Simulation summary

Within strained cells' levels (r2SCAN, without spin-orbit coupling), AuSbTe (space group C2/c) (temperature: 600, bands: hse06, carriers: electrons, doping: 19) is found to have an electron deformation potential of 1.8 eV.

Within strained cells' levels (r2SCAN, without spin-orbit coupling), Li₅SrMgBi₂Sb (space group R3m) (temperature: 600, bands: hse06, carriers: electrons, doping: 19) is found to have an electron deformation potential of 2.1 eV.